First-principles data

We ran r2SCAN on PrMnB₄ [I4/mmm] (remark: 4f moments left out) and found that its maximum local magnetic moment is 2.47 Bohr magnetons, its volume magnetization μ0M is 0.00 T, its magnitude of the spin polarisation P at the Fermi energy is 0.00 % and its energy by which FM order is favored over the best competing order is -155 meV per magnetic atom. We ran r2SCAN+rVV10 on Cs₄MgS₃ [P2₁] and found that its volume per atom is 34.4 Å^3/atom. When Ba2Nd2Hg2H [I-4] (face: (0 0 1)) is calculated with r2SCAN+rVV10 (remark: with most of the surface rearranged), the weighted surface energy γ̄ (Wulff shape) is 0.60 J/m², the proportion of the equilibrium particle surface occupied by the dominant facet type is 41 %, the Wulff shape flatness is 1.77, the degree of elongation of the equilibrium particle shape is 1, the Wulff crystal sphericity is 0.87 and the 5 nm particle formation energy is -0.321 eV atom⁻¹. When AcSb [Fm3̄m] is calculated with r2SCAN+rVV10, the density is 7.46 g cm⁻³, the energy relative to competing phases is -331 meV/atom and the E_coh is 4.82 eV atom⁻¹. When ordered Sn₀.₅Si₀.₅S₂ [I4̄] is calculated with r2SCAN, the volume per atom is 25.5 Å^3/atom. When TaMnSi₄ [P4/mmm] is calculated with r2SCAN (remark: the magnetic order is undecided), the maximum local magnetic moment is 1.73 Bohr magnetons, the volume magnetization μ0M is 0.00 T, the magnitude of the spin polarisation P at the Fermi energy is 0.00 % and the energy by which FM order is favored over the best competing order is -3 meV per magnetic atom. When ZrAs₂ [P3̄m1] is calculated with r2SCAN, the magnetic moment is 0.00 μ_B/atom. When H in an interstitial position (Hᵢ) in Li₃Ca₉Nd₃Mg₃₄Zn₉ [R3m] is calculated with r2SCAN (remark: 4f moments left out), the interstitial hydrogen binding energy is 1.07 eV, the lattice volume expansion due to a single hydrogen interstitial is -0.8 Å^3 and the net cell magnetic moment change ΔM for one added H atom is -1.23 Bohr magnetons. When Ba₂IrO₅ [Pnma] is calculated with r2SCAN, the maximum local magnetic moment is 1.02 Bohr magnetons, the volume magnetization μ0M is 0.00 T and the energy by which FM order is favored over the best competing order is -61 meV per magnetic atom. We ran r2SCANh on Ca₁₆La₇BeSb₈O₄₈ [P1] and found that its computed band gap Eg is 1.47 eV. We ran r2SCAN on CaLaLuO₂F₄ [P3m1] and found that its computed band gap Eg is 5.16 eV. We ran r2SCAN on Th₈Au₉In₇ [F4̄3m] and found that its volume per atom is 27.1 Å^3/atom. We ran r2SCAN on a (011)-oriented surface of Nb₂Fe₂CoSi [Cmcm] and found that its WF is 3.89 eV. We ran an optimally tuned hybrid on La₂SmO₃I₃ [Cmme] (remark: 4f levels left out) and found that its computed band gap Eg is 6.00 eV. We ran PBEsol on Ba2Si [Pnma] and found that its rigidity modulus is 13 GPa and its Young's modulus of elasticity is 33 GPa. When Ac₂GaN₃ [C2/c] is calculated with r2SCAN+rVV10, the bulk modulus B is 126 GPa. We ran r2SCAN on Pd3In2P [Cmcm] and found that its heat of formation is -0.54 eV atom⁻¹. We ran r2SCAN on Nd3Au3Sb4 [I-43d] (remark: 4f moments left out) and found that its magnetic moment is 0.00 μ_B/atom. When AgGaSi3H2Br3 [P-1] is calculated with r2SCAN, the density is 3.68 g cm⁻³, the energy relative to competing phases is 51 meV/atom and the E_coh is 3.17 eV atom⁻¹. When BaAl₄S₇ [Pmn2₁] is calculated with r2SCAN, the computed lowest direct bandgap is 3.79 eV. We ran HSE06 on ilmenite-type CdSnO₃ and found that its computed band gap Eg is 2.84 eV. Experiment gives it a band gap of 3.07 eV (ilmenite). When MgSc₂Nb₄S₃ [I4/mmm] is calculated with r2SCAN+rVV10, the heat of formation is -1.05 eV atom⁻¹. When Ta4GaC2 [Cmcm] is calculated with r2SCAN, the rigidity modulus is 113 GPa and the Young's modulus of elasticity is 294 GPa. When Ba₁₀CuB₅N₁₂ [Imma] is calculated with r2SCAN+rVV10, the magnetic moment is 0.00 μ_B/atom. When CaCeSc₄Nb₆O₂₄ [P1̄] is calculated with r2SCAN, the density is 4.96 g cm⁻³, the energy relative to competing phases is 27 meV/atom and the E_coh is 6.89 eV atom⁻¹. We ran r2SCAN on AgAu₂Sc₂InO₆ [C2/m] and found that its magnetic moment is 0.00 μ_B/atom. We ran r2SCAN on BaPbSe2 [Fd-3m] and found that its bulk modulus B is 44 GPa. When Na₂PtSe₂ [Cmc2₁] is calculated with r2SCAN, the computed band gap Eg is 1.15 eV. When a N vacancy defect (Vac_N) in Zn₂GaTaN₄ [Pbca] is calculated with the study of a defect (r2SCAN, against HSE06's band edges), the mid-gap defect formation energy in the most favourable chemical-potential limit is 1.89 eV. When TmHfN₂ [Fd3̄m] is calculated with r2SCAN, the density is 12.53 g cm⁻³, the energy relative to competing phases is -10 meV/atom and the density of states at the Fermi level is 0.20 per eV per atom. We ran r2SCAN+rVV10 on LiIn2Al2Sb3Te2 [I-4m2] and found that its bulk modulus B is 41 GPa. We ran r2SCAN+rVV10 on PrLuO₃ perovskite and found that its interband spacing to the next-higher band at the electron band edge is 0.00 eV, its smallest separation ΔE_min to the next band for near-edge hole states is 0.00 eV, its minimum eigenvalue of the hole effective-mass tensor is 1.67 mₑ, its hole effective mass in the heaviest direction is 2.89 mₑ, its absolute VBM offset between spin channels is 0.00 eV and its separation ΔE between the top valence band and the next lower band at the hole band edge is 0.02 eV.